Q: What does r2SCAN give for orthorhombic Li2NpS3 [Cmmm, #65]?
A: The net magnetization is 0.00 Bohr magnetons per atom.

Task: estimate the r2SCAN+rVV10 result for tetragonal InPb [P4/nmm, #129].
Answer: net magnetization 0.00 Bohr magnetons per atom

Task: estimate the PBE result for tetragonal NbBi4 [P4/mcc, #124].
Answer: net magnetization 0.00 Bohr magnetons per atom

Q: What does PBEsol give for orthorhombic ZrPtP [Pnma, #62]?
A: The net magnetization is 0.00 Bohr magnetons per atom.

Task: estimate the r2SCAN result for tetragonal Pt2AgIn [I4/mmm, #139].
Answer: net magnetization 0.00 Bohr magnetons per atom

Task: estimate the r2SCAN result for cubic Ba2SnNbO6 [Fm-3m, #225].
Answer: net magnetization 0.00 Bohr magnetons per atom

Task: estimate the r2SCAN+rVV10 result for monoclinic CuSe2Br [P2_1/c, #14].
Answer: net magnetization 0.00 Bohr magnetons per atom

Q: What does PBE give for cubic Ac2MgTl [Fm-3m, #225]?
A: The net magnetization is 0.00 Bohr magnetons per atom.

Q: What does r2SCAN+rVV10 give for trigonal Cu4TeS3 [P-3m1, #164]?
A: The net magnetization is 0.00 Bohr magnetons per atom.

Q: What does r2SCAN give for Li9B18P [Amm2]?
A: The net magnetization is 0.00 Bohr magnetons per atom.

Task: estimate the r2SCAN+rVV10 result for rhombohedral NiTe [R-3m, #166].
Answer: net magnetization 0.00 Bohr magnetons per atom

Q: What does r2SCAN+rVV10 give for CaHfS3 [Cmcm]?
A: The net magnetization is 0.00 Bohr magnetons per atom.

Q: What does r2SCAN+rVV10 give for tetragonal CsAu2Bi [P4/nmm, #129]?
A: The net magnetization is 0.00 Bohr magnetons per atom.

Q: What does r2SCAN+rVV10 give for tetragonal Cd2AuAlTe4 [I-42m, #121]?
A: The net magnetization is 0.00 Bohr magnetons per atom.

Task: estimate the r2SCAN result for hexagonal TaTc6Ga [P-6m2, #187].
Answer: net magnetization 0.00 Bohr magnetons per atom

Task: estimate the r2SCAN+rVV10 result for monoclinic K2(HTeO3)2·H2O [P2_1, #4].
Answer: net magnetization 0.00 Bohr magnetons per atom

Q: What does PBEsol give for trigonal TlPbLaF6 [P3, #143]?
A: The net magnetization is 0.00 Bohr magnetons per atom.

Q: What does r2SCAN+rVV10 give for Li3Mg2Co3O8 [R-3m]?
A: The net magnetization is 0.00 Bohr magnetons per atom.

Task: estimate the r2SCAN result for tetragonal LiVN2 [I-42d, #122].
Answer: net magnetization 0.00 Bohr magnetons per atom

Task: estimate the optB86b-vdW result for orthorhombic WI2F6 [Cmmm, #65].
Answer: net magnetization 0.00 Bohr magnetons per atom

Q: What does r2SCAN+rVV10 give for trigonal TiGe2O6 [P-31m, #162]?
A: The net magnetization is 0.00 Bohr magnetons per atom.

Task: estimate the LDA result for Mg2SnS4 [I4/mmm].
Answer: net magnetization 0.00 Bohr magnetons per atom

Q: What does r2SCAN give for monoclinic La4BiO4(SO4)(OH)S2 [Cc, #9]?
A: The net magnetization is 0.00 Bohr magnetons per atom.

Task: estimate the r2SCAN+rVV10 result for Cs4ZnP2 [R-3m].
Answer: net magnetization 0.00 Bohr magnetons per atom

Q: What does r2SCAN+rVV10 give for Mg2CdCl6 [P-31m]?
A: The net magnetization is 0.00 Bohr magnetons per atom.

Task: estimate the r2SCAN+rVV10 result for hexagonal BaTl2 [P6_3/mmc, #194].
Answer: net magnetization 0.00 Bohr magnetons per atom

Task: estimate the r2SCAN result for hexagonal LuNb2AlC2 [P6_3/mmc, #194].
Answer: net magnetization 0.00 Bohr magnetons per atom

Q: What does r2SCAN give for monoclinic GeOsS [P2_1/c, #14]?
A: The net magnetization is 0.00 Bohr magnetons per atom.

Task: estimate the r2SCAN result for hexagonal LuAuH [P-6m2, #187].
Answer: net magnetization 0.00 Bohr magnetons per atom

Q: What does r2SCAN give for tetragonal LaPdSiH [P4/nmm, #129]?
A: The net magnetization is 0.00 Bohr magnetons per atom.

Q: What does r2SCAN+D4 give for Cd3Br2F4 [R-3m]?
A: The net magnetization is 0.00 Bohr magnetons per atom.

Q: What does r2SCAN give for monoclinic KAcO2 [C2/c, #15]?
A: The net magnetization is 0.00 Bohr magnetons per atom.